Computed values

Calculations on C9H6EuN3O7 (P-1) with r²SCAN+rVV10 yield a theoretical band gap energy E_g of the free-standing monolayer of 0.21 eV and a theoretical lowest spin-allowed direct gap of the isolated layer of 0.22 eV.
Calculations on Ba(AsF6)2 (P1) with r²SCAN+rVV10 yield a theoretical band gap energy E_g of the free-standing monolayer of 6.61 eV and a theoretical monolayer direct band gap of 6.63 eV.
Calculations on In2S3 (Cm) with HSE06 yield a theoretical band gap energy E_g of the free-standing monolayer of 2.26 eV.
Calculations on Lu2S2BrCl (Pmm2) with HSE06 yield a theoretical band gap energy E_g of the free-standing monolayer of 3.99 eV.
With HSE06, we obtain for C8H4MnO4 (P2/c, no. 13) a theoretical band gap energy E_g of the free-standing monolayer of 3.46 eV.
With HSE06, we obtain for SrCl2·2H2O (C2/c, no. 15) a theoretical band gap energy E_g of the free-standing monolayer of 6.01 eV.
Calculations on C10H18N2O6Zn2 (P21/c) with r²SCAN+rVV10 yield a theoretical band gap energy E_g of the free-standing monolayer of 4.16 eV.
Calculations on MnGeTe3 (R-3, no. 148) with r²SCAN+rVV10 yield a theoretical band gap energy E_g of the free-standing monolayer of 0.00 eV and a theoretical energy gap in the semiconducting spin channel of a single layer of 0.81 eV.
With HSE06, we obtain for USe2Cl2 (C2/m, no. 12) a theoretical band gap energy E_g of the free-standing monolayer of 2.43 eV.
With HSE06, we obtain for SnSe5 (C2/m, no. 12) a theoretical band gap energy E_g of the free-standing monolayer of 1.23 eV.
Calculations on ZrSnF6 (P2/c, no. 13) with HSE06 yield a theoretical band gap energy E_g of the free-standing monolayer of 6.04 eV.
With HSE06, we obtain for Tm2Te5O13 (P-1, no. 2) (remark: 4f levels left out) a theoretical band gap energy E_g of the free-standing monolayer of 4.36 eV.